Computed values

[r²SCAN] Ca9In10Si12O48 in F222: atomic volume = 11.8 Å³/atom
[r²SCAN] Ca2AlTaO6 in R3: modulus of elasticity in shear = 69 GPa, Young's modulus E = 180 GPa